DFT results

crystal & symmetry & case & theory & remark & result \\
\hline
interstitial B at the Σ9 (221)[1-10] symmetric tilt grain boundary in CsCl-type RuAl & - & 3.75 solute atoms per nm² & LAK + Landauer transport & the same calculation in r2SCAN missed its lab check on pure metals' clean boundaries; may not be converged & solute contribution to the specific grain boundary resistance 0.324 fΩ m²; Sharvin-corrected specific resistance 1.22 fΩ m²; 1 − T̄ (T̄ = mean electron transmission probability) 62.8 %; Landauer conductance per unit area 0.5127 ×10¹⁵ S/m² \\
aqueous cleavage of the Ga-O bond of Ga(OH)2(H2O)-OIn(OH)2(H2O) (a cluster model of an oxide of In, Ga, Zn or Sn, such as IGZO or ITO) by HF with H3O⁺ & - & 3 further explicit waters, etchant at 1 mol/L, its parts already together, a path on which the metal first binds the new group & PBE0-D3(BJ)/SMD//B3LYP-D4 & this method missed its lab check; the metal has fewer neighbors than in many solids, so may react far more easily than its film; the metal may hold too few waters; ωB97M-V's barriers on metals are below measured ones; forms with a further bridge, which can be much lower, were left out & activation free energy at 25 °C (largest rise from the reactants or any earlier minimum) 49.3 kJ mol⁻¹; decadic logarithm of the Eyring–Polanyi rate per bond in s⁻¹ at 25 °C with the pre-formed etchant complex at 1 mol dm⁻³ 4.2 \\
amorphous indium zinc oxide with an atomic In:Zn ratio of 5:1 & - & In atom (bonded to 5 O; 2.84 Å from the defect) at interstitial H (charge -1; as a hydroxyl; nearest metals In at 2.4 Å, In at 2.7 Å, In at 2.7 Å, In at 2.7 Å and In at 2.8 Å) & r²SCAN & such values missed their lab check, which had only other elements; a learned potential made the glass; it may ionize in a larger cell; metals trap two of the electrons, and in HSE06 such forms are almost never as stable as charge +1 & nuclear quadrupole interaction constant C_Q(¹¹⁵In) 201 MHz; η (EFG) 0.62 \\
TiO₂ in the rutile structure with Al on 2 of the Ti sites and 1 O site left vacant in 8 formula units & - & lowest arrangement found, (100) film at 0% biaxial strain, space group Cm, the ideal rutile cell's axes, single domain at 0 K and fixed strain & GGA-PBEsol & the same calculation in r2SCAN+rVV10 missed its lab check; undoped rutile TiO2 comes out much too soft & directionally averaged static relative permittivity ε_r 45.3; total (electronic + ionic) out-of-plane dielectric constant 29.1; zero-frequency relative permittivity along a 29.2; b-axis static k value 29.1; total (ionic + electronic) dielectric constant in the c direction 77.7 \\
amorphous InGaZnO4 with 6.9 OH per nm² & - & reaction O-InCl2* + H2O → O-InCl(OH)* + HCl (co-reactant's ligand exchange; following O-H* + InCl3 → O-InCl2* + HCl; the grafted In is bonded to three O of the surface), 1.16 nm² cell & r2SCAN+rVV10 & one patch of a glass that a learned potential made & In–O distance for the bond formed in the reaction, in the product 2.11 Å \\
CH₂NH on Si/Ti-terminated Ti₅Si₃(0001) & - & - & detailed balance with unit sticking on r2SCAN+rVV10//rev-vdW-DF2 & the same calculation in rev-vdW-DF2 missed its lab check on binding energies; run without spin, with rev-vdW-DF2's change with spin added; the program warned about an electronic state & log₁₀ of the desorption rate coefficient in s⁻¹ at 200 °C -13.9; log₁₀ of the desorption rate coefficient in s⁻¹ at 300 °C -8.4; log₁₀ of the desorption rate coefficient in s⁻¹ at 400 °C -4.5 \\
amorphous phase of In-Ga-Zn-O with 2:1:2 cation stoichiometry & - & O atom (bonded to 2 In and 2 Zn; 2.79 Å from the defect) at an O vacancy holding one H (charge -1; as H on metal; the missing O was bonded to 2 Ga and 1 Zn; nearest metals Zn at 1.7 Å, Ga at 1.8 Å, Ga at 2.6 Å, Zn at 2.9 Å and In at 3.2 Å) & LAK on r2SCAN geometries & such values missed their lab check; a learned potential made the glass; it may ionize in a larger cell; metals trap two of the electrons, and in HSE06 such forms are almost never as stable as charge +1; includes a lasting rearrangement of the glass & ¹⁷O quadrupolar coupling constant C_Q -1.75 MHz \\
Pd5ZnP & P4/mmm & - & r2SCAN + SOC & not checked against measurements & resistivity–mean free path product for transport along a, constant-λ approximation 17.6 ×10⁻¹⁶ Ω m²; ρ₀λ product along c (constant mean free path approximation) 12.2 ×10⁻¹⁶ Ω m²; direction-averaged ρ₀λ product (constant mean free path approximation) 15.3 ×10⁻¹⁶ Ω m² \\
free pair of neutral argon and copper atoms & - & lowest electronic state found, relative to the separate atoms & scalar-relativistic LDA & not checked against measurements & two-body interaction energy at 0.5 Å separation 998.7 eV; two-body interaction energy at 0.6 Å separation 539.4 eV; two-body interaction energy at 0.7 Å separation 296.7 eV; two-body interaction energy at 0.8 Å separation 172.8 eV; two-body interaction energy at 0.9 Å separation 106.3 eV; two-body interaction energy at 1 Å separation 67.61 eV \\
dissociation of adsorbed MoO(NH)(OH)Cl₂ into adsorbed MoO(NH)(OH)Cl and Cl on Mo/N-terminated β-Mo₂N(001) & - & - & harmonic transition-state theory on optB88-vdW//rev-vdW-DF2 & the same calculation in rev-vdW-DF2 missed its lab check on barriers & log10(k_f/s⁻¹) at 200 °C 12.2; log10(k_f/s⁻¹) at 300 °C 12.3; log10(k_f/s⁻¹) at 400 °C 12.4; log10(k_rev/s⁻¹) at 300 °C, per site at unit coverages 4.4 \\
diamond-cubic germanium & - & interstitial H atom (Hᵢ), at the measured lattice, charge -1, C3v symmetry, local vibrational mode: the 2nd highest of 2, a bend or wag of H across its bond to Ge, 2-fold degenerate & r²SCAN & the cell may be too small & ν_harm 744 cm-1; harmonic vibrational frequency (64-site supercell, single k-point) 770 cm-1; harmonic wavenumber with deuterium substituted for the hydrogen atom of the defect 529 cm-1 \\
amorphous Si₃N₄ with 4.3 NH₂ and 4.3 NH per nm², with adsorbed NO & - & coverage 0.86 per nm², intact & rev-vdW-DF2//r2SCAN+rVV10 & not checked against measurements; one small patch, and a learned potential made the glass; the surface is metastable, as it has a lower form & E_ad (negative values indicate attraction to the surface) -0.34 eV \\
diamond cubic elemental silicon & Fd3̄m & interstitial Re atom (Reᵢ), charge 0, spin 1/2, about D2 symmetry, nucleus: Re with 10 Si at 2.45 to 2.73 Å, part of the defect and with the most spin & DD-PBE0 on HSE06 geometries & transition-metal guests' couplings missed their lab check; sensitive to the k-mesh; the orbital term is left out, and may be large & isotropic ¹⁸⁷Re hyperfine coupling a -70.2 MHz; axial ¹⁸⁷Re hyperfine coupling b (A∥ = a + 2b) -50.8 MHz \\
CHNH₂* → NH₂* + CH* on Co/Si-terminated CoSi(100) & - & - & harmonic transition-state theory on r2SCAN+rVV10//rev-vdW-DF2 & the same calculation in rev-vdW-DF2 missed its lab check on barriers; the slab's lower magnetic state isn't used & log10(k_f/s⁻¹) at 200 °C -0.3; log10(k_f/s⁻¹) at 300 °C 2.2; log10(k_f/s⁻¹) at 400 °C 3.9 \\
slab model of the orthorhombic Pca21 Hf₀.₅Zr₀.₅O₂ (111) surface (free-standing, 5 cation layers) & - & polar axis c, Hf and Zr in alternate planes, with 1 × (O replaced by N on the positive face and O replaced by F on the negative face) per 45 Å² cell & r2SCAN+rVV10 & not checked against measurements; the k-mesh can miss a band edge & surface ionization energy at the positive end of the polarization 6.71 eV; ionisation energy at the polarisation's negative face 6.97 eV; EA (positive polar face) 2.49 eV; χ (P⁻ surface) 2.75 eV; calculated band gap E_g (counting any surface states) 4.22 eV \\
amorphous SiO₂ slab with an areal density of 4.1 OH per nm² & - & etch step (*O)2Si(OH)2 + HF(g) → (*O)SiF(OH)2 + *OH (HF breaking the Si-O back bond, with a neighbouring group of the surface as the proton's relay), at a site where one Si atom starts bonded to O at 1.60, O at 1.63, O at 1.64, O at 1.64 Å, 1.45 nm² cell & HSE06-D3(BJ)//r2SCAN+rVV10 & not checked against measurements; one patch of a glass that a learned potential made; one site of one small amorphous model; the surface is metastable, as it has a lower form & adsorption energy of the reactant in the initial state, negative when bound -0.56 eV; energy of reaction, separated reactants to product -0.50 eV; ΔE_rxn (separated reactants → product, most favourable site found) -0.73 eV \\
gas-phase reaction Ge(OtBu)4 + HF → GeF(OtBu)3 + tBuOH & - & - & r2SCAN-D4//PBE0-D3(BJ) & not checked against measurements; the barrier from the reactants' complex may be much higher & ΔH‡ (298 K), one step, relative to separated reactants 24.3 kJ mol⁻¹ \\
amorphous SiOCN with 11% H (modelled as Si40O40N18C10H14) & - & reaction Si-N + HCl → Si-Cl + H-N of one molecule with one Si-N bond, at one 1.72 Å bond picked for a low transition state, with the attacked Si bonded to 1 O and 3 N, and the leaving N to 1 H and 2 Si at angles of 116° and 116° to the bond & r2SCAN+rVV10 & the glass is a bond-switching model; the highest of 2 saddles; the attacked bond doesn't fully break & ZPE of the transition state minus that of the free gas and the empty glass 0.03 eV \\
γ-indium(II) selenide & - & B on the Se site (B_Se), on the 3a site with 3 In neighbours at a mean 2.65 Å & HSE & - & E(0/1−) - E_VBM 0.34 eV; E_CBM - E(0/1−) 0.81 eV \\
brookite TiO₂ alloyed with Ge on the Ti sublattice (5 Ge per 8 formula units) & - & one quasi-random cell, stress-free, space group P1 & HSE06 on r2SCAN+rVV10 geometries & not checked against measurements; the brookite cell's phonons weren't tested & calculated band gap E_g 4.33 eV \\
bare MgO (100) substrate & - & Cl atom (bonded to Si, and to Mg of the surface; one of 2 alike) of intact adsorbed SiH2Cl2, coverage 0.71 per nm² & r2SCAN ΔSCF on r2SCAN+rVV10 geometries & not checked against measurements; a bond of the surface opens & chemical shift ΔE_b of the chlorine 2p3/2 binding energy relative to chlorine bonded to silicon in SiH₂Cl₂ vapour -3.43 eV; Cl 2p3/2 initial-state shift vs. Si-bound Cl in SiH₂Cl₂(g) -2.15 eV; final-state component ΔE_final of the Cl 2p3/2 shift from Cl bonded to Si in SiH₂Cl₂ gas -1.28 eV \\
surface-bound SiH₂Cl on silicon-terminated tetragonal WSi₂(112) & - & - & optB88-vdW//rev-vdW-DF2 & the same calculation in rev-vdW-DF2 missed its lab check & formation energy referenced to gas-phase SiH₄, HCl and H₂ -1.76 eV \\
wz-GaN:Zn,Nb with 25% Zn and 12.5% Nb as percentages of all cation sites & - & stress-free, one quasi-random Ga30Zn12Nb6N48 cell & r²SCAN & not checked against measurements & lattice parameter a 3.241 Å; c-axis length 5.230 Å \\
wurtzite AlN & P63mc & Si on N's site, net spin 1 μB at charge 0 and 0 μB at charge -1 & HSE & from an extrapolated curve; such barriers missed their lab check, and real ones can be far lower & classical hole-capture energy barrier from the crossing of the configuration-coordinate curves, initial charge -1 1.95 eV \\
clean Mo(110) & - & MoO2Cl2 adsorbed on a full inhibitor layer of trichloro(propyl)silane (bound by Si(nPr)Cl3 → SiC3H7* + 3 Cl*; 2.0 per nm²), 1.54 nm² cell & transition-state theory on optB88-vdW//r2SCAN+rVV10 & not checked against measurements; it binds more strongly between the inhibitors; rates may be too high at low temperature; with estimated vibrations & k_B T² d ln k_des/dT for molecular desorption at 400 °C 0.56 eV; log10 k_des (k_des in s⁻¹) for desorption of the intact molecule at 250 °C 11.0; log10 k_des (k_des in s⁻¹) for desorption of the intact molecule at 400 °C 12.2; log10 k_des (k_des in s⁻¹) for desorption of the intact molecule at 550 °C 13.0 \\
monoclinic hafnium dioxide & - & Ti on the Hf site (Ti_Hf), in its lowest form at each charge & HSE & not checked against measurements & P_min (q = 0), lowest principal value of the elastic dipole tensor P_ij (P > 0 for expansion) -9.8 eV; intermediate principal elastic dipole component, charge 0 (sign convention: positive = expansive) -6.7 eV; highest principal component of the elastic dipole tensor, P_max (charge state 0, positive for expansion of the host) -5.2 eV \\
amorphous phase of In-Ga-Zn-O with 1:3:6 cation stoichiometry & - & O atom (bonded to 1 In, 1 Ga and 2 Zn; 3.99 Å from the defect) at interstitial H (charge -1; as a hydroxyl; nearest metals Zn at 2.5 Å, Ga at 2.5 Å, In at 2.6 Å, Zn at 2.6 Å and Zn at 2.9 Å) & r²SCAN & such values missed their lab check; a learned potential made the glass; metals trap two of the electrons, and in HSE06 such forms are almost never as stable as charge +1; includes a lasting rearrangement of the glass & ¹⁷O quadrupolar coupling constant C_Q -2.62 MHz; η (EFG) 0.59 \\
clean Cu(100) & - & ordered monolayer of the alkyne C6H10 (R-C≡CH → RCC* + ½ H2, R = butyl), 5.26 molecules per nm², 2 per cell & rev-vdW-DF2 & not checked against measurements & grafting energy per molecule from the vapour onto the ungrafted surface (favourable when negative) -1.28 eV; areal reaction energy ΔE/A (uncoated surface and gas as reference, ΔE < 0 favorable) -6.7 eV/nm²; bare-surface work function Φ_0 4.82 eV \\
Al₅W & P6₃22 & W randomly substituted for Al, 6.2 per 100 lattice sites, or 8% of the Al sites & r2SCAN on PBEsol geometries & - & approximate percentage of the projected density of states at E_F on Al atoms 18 %; approximate percentage of the projected density of states at E_F on W atoms 82 % \\
one Rh atom adsorbed on 6% biaxially tensile-strained free-standing pristine monolayer h-BN & - & - & HSE06+rVV10 on r2SCAN+rVV10 geometries & the same calculation in r2SCAN+rVV10 missed its lab check & binding strength at the deepest site, measured from the isolated atom (positive if bound) 1.39 eV; energy at the penetration transition state, referenced to the free atom 2.06 eV \\
rutile-type TiO₂ with 1 Al and 1 Ta substituted on the Ti sublattice per 8-formula-unit cell & - & lowest arrangement found, (101) film clamped to the lattice of RuO2, space group P1, the ideal rutile cell's axes & GGA-PBEsol & the same calculation in PBEsol on the r2SCAN+rVV10 structure missed its lab check; for one orientation of the dopants & a-axis high-frequency permittivity ε_∞ 6.65; optical dielectric constant along the b axis 6.44; optical dielectric constant along the c axis 7.48 \\
amorphous indium gallium oxide with an atomic In:Ga ratio of 1:1 & - & O atom (bonded to 1 In and 2 Ga; 3.96 Å from the defect) at an O vacancy holding one H (charge -1; as H on metal; the missing O was bonded to 4 In; nearest metals In at 2.1 Å, In at 2.3 Å, In at 2.3 Å, In at 2.6 Å and Ga at 3.1 Å) & HSE06 on r2SCAN geometries & such values missed their lab check; a learned potential made the glass; it may ionize in a larger cell; metals trap two of the electrons, and in HSE06 such forms are almost never as stable as charge +1 & ¹⁷O quadrupolar coupling constant C_Q 6.35 MHz \\